Task: estimate the r2SCAN meta-GGA result for Ca2Rh3Pt (space group R-3m).
Answer: E_form -0.63 eV atom⁻¹

Task: estimate the MACE-MPA-0 (machine-learned potential) result for tetragonal AgCu3Bi3 (space group I4mm).
Answer: E_form 0.15 eV atom⁻¹

Q: What does mBEEF give for monoclinic FePt5 (space group C2/m) (remark: doubtful: it includes the strain energy of another functional's geometry)?
A: The E_form is 0.08 eV atom⁻¹.

Task: estimate the AM05 result for tetragonal Hf2NbGe2 (space group P4/mbm) (remark: doubtful: it includes the strain energy of another functional's geometry).
Answer: E_form -0.75 eV atom⁻¹

Task: estimate the GGA-PBEsol result for monoclinic ordered Ag3Al0.5Ga1.5 (space group Cm).
Answer: E_form -0.03 eV atom⁻¹

Task: estimate the r2SCAN meta-GGA result for orthorhombic MgZr3Ir2NiGa2 (space group Amm2).
Answer: E_form -0.76 eV atom⁻¹

Task: estimate the MACE-MPA-0 (machine-learned potential) result for tetragonal Cu2MgCl4 (space group I-42m).
Answer: E_form -1.09 eV atom⁻¹

Task: estimate the r2SCAN meta-GGA result for tetragonal HfMn2AsP (space group P4/nmm).
Answer: E_form -0.54 eV atom⁻¹

Task: estimate the MACE-MPA-0 (machine-learned potential) result for trigonal ordered Ga0.5Al0.5As (space group P3m1).
Answer: E_form -0.42 eV atom⁻¹

Task: estimate the MS2 result for Mg2Cu3Ge (space group P63/mmc).
Answer: E_form -0.23 eV atom⁻¹

Task: estimate the PET-OMat-S (machine-learned potential) result for In2Ga2Al3As7 (space group R3m).
Answer: E_form -0.35 eV atom⁻¹

Q: What does PBEsol+D3(BJ) give for ZnGa5 (space group Cmmm) (remark: doubtful: it includes the strain energy of another functional's geometry)?
A: The E_form is 0.00 eV atom⁻¹.

Task: estimate the WC result for trigonal CsLiZrF6 (space group P312) (remark: doubtful: it includes the strain energy of another functional's geometry).
Answer: E_form -3.46 eV atom⁻¹

Task: estimate the GGA-PBEsol result for tetragonal Pt4Cd3Al (space group I4/mmm).
Answer: E_form -0.49 eV atom⁻¹

Q: What does PET-OMAD-S (machine-learned potential) give for orthorhombic V3PbC (space group Cmcm)?
A: The E_form is -0.16 eV atom⁻¹.

Q: What does r2SCAN meta-GGA give for rhombohedral AuYO2 (space group R-3m) (remark: doubtful: it includes the strain energy of another functional's geometry)?
A: The E_form is -2.49 eV atom⁻¹.